## SiGe₈C [R3m]
LDA results
remark: doubtful: the k-mesh, or the interpolation on it, may be too coarse
electronic density of states near the Fermi level (within about 0.2 eV): 0.067 states/eV per atom

## CrIn [Fd-3m]
WC results
electronic density of states near the Fermi level (within about 0.2 eV): 0.623 states/eV per atom
average Fermi velocity: 3.728 10⁵ m/s
highest spin moment of any atom: 2.976 Bohr magnetons

## TaRu₈ [I4/mmm]
MVS results
electronic density of states near the Fermi level (within about 0.2 eV): 1.124 states/eV per atom

## Sn₃S₄Te₂ [P3m1], +1% biaxial strain in the (0001) plane
HSE06+D3(BJ) results
electronic density of states near the Fermi level (within about 0.2 eV): 0.118 states/eV per atom

## HfFe₄Zr [F-43m], +2% uniaxial strain along [001]
GAM results
electronic density of states near the Fermi level (within about 0.2 eV): 0.554 states/eV per atom
spin polarisation of the electronic states near the Fermi level: -0.46 %
highest spin moment of any atom: 2.223 Bohr magnetons

## CuNi₂VS₄ [P-42m]
PBEsol results
remark: doubtful: the average over energy may be far from the value at the Fermi level itself, and can even change the other way
electronic density of states near the Fermi level (within about 0.2 eV): 0.810 states/eV per atom

## Sb₂RuFeO₆ [Cm], -3% uniaxial strain along [100]
PBEsol results
electronic density of states near the Fermi level (within about 0.2 eV): 0.647 states/eV per atom
spin polarisation of the electronic states near the Fermi level: -37.62 %
highest spin moment of any atom: 3.664 Bohr magnetons
energy difference ΔE with respect to the unstrained lattice: 3.753 meV/atom
uniaxial stress (+ tensile, − compressive): -3.013 GPa

## Y₄CoNi₃Sn₂ [Cm]
HSE06 results
electronic density of states near the Fermi level (within about 0.2 eV): 0.402 states/eV per atom

## Mn6Si [R-3m]
HSE06 results
remark: doubtful: the run may have ended in a false, metastable or unconverged electronic or spin state
electronic density of states near the Fermi level (within about 0.2 eV): 0.350 states/eV per atom
spin polarisation of the electronic states near the Fermi level: -35.60 %
highest spin moment of any atom: 4.244 Bohr magnetons

## Rb₂KHg₃Sb₂ [R-3m]
HSE06 results
electronic density of states near the Fermi level (within about 0.2 eV): 0.677 states/eV per atom

## In₅Sn₂ [C2/m], +0.5% uniaxial strain along [100]
SG4 results
remark: doubtful
electronic density of states near the Fermi level (within about 0.2 eV): 0.460 states/eV per atom

## BaMn₂Pb₂ [I4/mmm], on the lattice of BaMn2Sn2
HSEsol results
electronic density of states near the Fermi level (within about 0.2 eV): 0.134 states/eV per atom
highest spin moment of any atom: 4.294 Bohr magnetons

## NbWMoSe₆ [P3m1]
r2SCAN+rVV10 results
electronic density of states near the Fermi level (within about 0.2 eV): 0.307 states/eV per atom
modulus of rigidity (Hill average): 32.88 GPa
E_VRH: 80.95 GPa
elastic tensor component C11: 179.7 GPa
elastic tensor component C12: 49.46 GPa
elastic tensor component C13: 13.39 GPa

## Ti₂Mo₂AgCu₅ [P4mm]
WC results
electronic density of states near the Fermi level (within about 0.2 eV): 0.544 states/eV per atom
spin polarisation of the electronic states near the Fermi level: -1.40 %
highest spin moment of any atom: 0.221 Bohr magnetons

## YNiPb [P6₃/mmc]
rev-vdW-DF2 results
electronic density of states near the Fermi level (within about 0.2 eV): 0.564 states/eV per atom

## Ti₅Co₄Cu [P4/mmm]
PBEsol results
electronic density of states near the Fermi level (within about 0.2 eV): 1.213 states/eV per atom
spin polarisation of the electronic states near the Fermi level: 9.11 %
highest spin moment of any atom: 0.546 Bohr magnetons

## WIrCo₂ [Cmcm], -1.6% biaxial strain in the (010) plane
r2SCAN results
electronic density of states near the Fermi level (within about 0.2 eV): 0.479 states/eV per atom
spin polarisation of the electronic states near the Fermi level: 5.73 %
highest spin moment of any atom: 0.838 Bohr magnetons

## Ni₃In₂Sn₃ [R-3m]
r2SCAN+rVV10 results
electronic density of states near the Fermi level (within about 0.2 eV): 0.481 states/eV per atom

## Nb₄CrMoB₄ [P4/m], on the lattice of Nb4CrCuB4
PBEsol results
electronic density of states near the Fermi level (within about 0.2 eV): 0.331 states/eV per atom
modulus of rigidity (Hill average): 214.9 GPa
E_VRH: 525.5 GPa
elastic tensor component C11: 627.8 GPa
elastic tensor component C12: 152.5 GPa
elastic tensor component C13: 189.2 GPa

## Nb2Ti4Mo3 [P-3m1]
vdW-DF-cx results
electronic density of states near the Fermi level (within about 0.2 eV): 1.485 states/eV per atom

## TaPd6Zn [P4/mmm], at 12 GPa
r2SCAN+SOC results
remark: doubtful
electronic density of states near the Fermi level (within about 0.2 eV): 0.352 states/eV per atom

## TaV₅Rh₂ [P-4m2]
r2SCAN results
remark: doubtful: the average over energy may be far from the value at the Fermi level itself, and can even change the other way
electronic density of states near the Fermi level (within about 0.2 eV): 0.704 states/eV per atom

## FePt₆Hg [P4/mmm], on the lattice of FePt6Zn
rSCAN results
electronic density of states near the Fermi level (within about 0.2 eV): 0.682 states/eV per atom
spin polarisation of the electronic states near the Fermi level: -0.11 %
highest spin moment of any atom: 3.414 Bohr magnetons

## RuCo₄Al₅ [P4/mmm]
HISS results
electronic density of states near the Fermi level (within about 0.2 eV): 0.127 states/eV per atom